DFT results

compound, space group, system, theory, remark, result
Na2LiTaS4, P-42m, -1% uniaxial strain along [100], HSE06, -, theoretical Eg (direct) 4.325 eV; strain-induced change in total energy 0.293 meV per atom; uniaxial stress σ (positive in tension) -0.259 GPa
orthorhombic ZrZnAl2, Cmmm, -, PBEsol, -, volume 16.5 A^3/atom
hexagonal CsCaCO3F, P-6m2, on the lattice of CsSrCO3F, LDA, -, theoretical bandgap energy 3.86 eV
BaAlZn2, Fm-3m, -, WC, -, theoretical bandgap energy 0.00 eV
TaNi6Sn, P4/mmm, -1% biaxial strain in the (110) plane, r2SCAN, without LO-TO splitting, maximum zone-center phonon frequency (no LO-TO splitting) 269 cm⁻¹
monoclinic SnGeMnTe4, Cm, -, r2SCAN+rVV10, doubtful: it includes the strain energy of another functional's geometry, enthalpy of mixing ΔH_mix from the C2/m end members Sn2MnTe4 and Ge2MnTe4 1.661 meV per atom
Te2Se, R3m, "+2.4% biaxial strain in the (0001) plane, other dimensions held", evGW@r2SCAN, -, theoretical Eg (direct) 0.900 eV
Zn2Cd3SSe4, Imm2, -, M06, "doubtful: the k-mesh, or the interpolation on it, may be too coarse", theoretical bandgap energy 2.25 eV